Formula, Method, Remark, Result
"single Ti adatom on bare TiN(111), ending in Ti", RPBE, the same calculation in r2SCAN+rVV10 missed its lab check on barriers; the program warned about an electronic state; the slab's magnetism may be an artefact, Ea for hopping along the fast-diffusion direction 0.100 eV
a single Co adatom on Cu(111) with Ti in a quarter of its top layer, RPBE, "not checked against measurements; the search for paths was incomplete; the adatom is metastable, as it's lower once it enters or rearranges the surface; functionals disagree on its spin; the added element's arrangement is assumed", Ea for hopping along the fast-diffusion direction 0.431 eV
single Ga atom adsorbed on Pt(100), GGA-PBEsol, the same calculation in r2SCAN+rVV10 missed its lab check on barriers, Ea for hopping along the fast-diffusion direction 1.007 eV; energy barrier for the exchange mechanism with a surface atom 0.704 eV
single gold adatom on a bare NiAl(110) surface, r²SCAN+rVV10, this method missed its lab check on barriers, Ea for hopping along the fast-diffusion direction 0.343 eV
a single Ir adatom on graphene under 1.5% of biaxial tension, GGA-PBEsol, the same calculation in r2SCAN+rVV10 missed its lab check on barriers, Ea for hopping along the fast-diffusion direction 0.119 eV
a single Ru adatom on monolayer MoTe2, rev-vdW-DF2, "the same calculation in r2SCAN+rVV10 missed its lab check on barriers; the adatom is metastable, as it's lower once it enters or rearranges the surface", Ea for hopping along the fast-diffusion direction 0.943 eV
single F atom adsorbed on W(211), GGA-PBEsol, the same calculation in r2SCAN+rVV10 missed its lab check on barriers, Ea for hopping along the fast-diffusion direction 0.310 eV; hopping barrier in the direction with the second-lowest diffusion barrier 1.457 eV
single tantalum adatom on ruthenium (0001) subjected to 1.5% in-plane biaxial compression, RPBE, not checked against measurements, Ea for hopping along the fast-diffusion direction 0.500 eV
isolated titanium adatom on the (111) surface of silver subjected to 1.5% tensile biaxial strain, GGA-PBEsol, not checked against measurements, Ea for hopping along the fast-diffusion direction 0.028 eV
single aluminum adatom on Al(111) under a 1.5% biaxial compressive strain, RPBE, not checked against measurements, Ea for hopping along the fast-diffusion direction 0.028 eV
a single Ag adatom on Rh(111) under 3% of biaxial compression, r²SCAN+rVV10, not checked against measurements; the slab's magnetism may be an artefact, Ea for hopping along the fast-diffusion direction 0.073 eV
a single Sb adatom on Zr(0001), r²SCAN+rVV10, this method missed its lab check on barriers; the slab's magnetism may be an artefact, Ea for hopping along the fast-diffusion direction 0.087 eV
single silver adatom on a bare TaC(100) surface, r²SCAN+rVV10, this method missed its lab check on barriers, Ea for hopping along the fast-diffusion direction 0.069 eV
single Sn adatom on 1L-WS2, HSE06//r²SCAN+rVV10, the same calculation in r2SCAN+rVV10 missed its lab check on barriers, Ea for hopping along the fast-diffusion direction 0.359 eV
single Pb adatom on 1L-WSe2, GGA-PBEsol, the same calculation in r2SCAN+rVV10 missed its lab check on barriers, Ea for hopping along the fast-diffusion direction 0.192 eV
single Sn atom adsorbed on the pristine β-Si3N4(0001) surface, rev-vdW-DF2, "the same calculation in r2SCAN+rVV10 missed its lab check on barriers; the surface is metastable, as it has a lower form", Ea for hopping along the fast-diffusion direction 0.812 eV